DFT results

cubic yttria (Ia3̄), cobalt interstitial defect (Coᵢ) / DD-RSH-CAM / distance between Co and its nearest neighbor O in the +5 charge state 1.81 angstrom / distance between Co and its nearest neighbor O in the +4 charge state 1.88 angstrom / distance between Co and its nearest neighbor O in the +3 charge state 1.90 angstrom / distance between Co and its nearest neighbor O in the +2 charge state 1.93 angstrom / distance between Co and its nearest neighbor O in the +1 charge state 2.25 angstrom / distance between Co and its nearest neighbor O in the 0 charge state 1.96 angstrom
α-aluminum oxide (R3̄c), cobalt substituting for aluminum (Co_{Al}) / DD-RSH-CAM (remark: this charge state isn't settled) / distance between Co and its nearest neighbor O in the +4 charge state 1.88 angstrom / Co displacement from the ideal lattice site, charge state +4 0.15 angstrom